DFT results

According to r2SCAN, V₃Mn₂Al₃ (space group No. 71) has a shear elastic modulus of 83.3 GPa, a Young's modulus E of 199 GPa, a Poisson ratio (ν) of 0.20, a volumetric mass density of 5.09 g cm⁻³, a bulk modulus (K) of 109 GPa and a universal anisotropy index (5G_V/GR + KV/KR − 6) of 1.3.